Calculated properties

Calculations on Au at an interstitial site in low quartz (SiO2) (charge 0, spin 1/2, about C1 symmetry, nucleus: O with 2 Si at 1.61 to 1.71 Å, 2.51 Å from the atom with the most spin) with r2SCAN on HSE06 geometries (remark: this charge is never the stable one; in a test radical the isotropic part was over 25% off the all-electron value) yield an isotropic ¹⁷O HFCC of -86.7 MHz and a ¹⁷O anisotropic hfi parameter (A∥ − a)/2 of -25.0 MHz. Calculations on a complex of a substitutional N impurity at the O site and a substitutional N impurity at the O site in monoclinic HfO2 [P21/c] (charge -1, spin 1/2, on the O site with 4 Hf at a mean 2.20 Å and the O site with 4 Hf at a mean 2.20 Å, about Ci symmetry, nucleus: O with 3 Hf at 2.03 to 2.11 Å, 2.94 Å from the atom with the most spin, mean of 2 alike) with r2SCAN on HSE06 geometries (remark: this charge is never the stable one; in a test radical the isotropic part was over 25% off the all-electron value) yield an isotropic ¹⁷O HFCC of -2.78 MHz and a ¹⁷O anisotropic hfi parameter (A∥ − a)/2 of -1.28 MHz.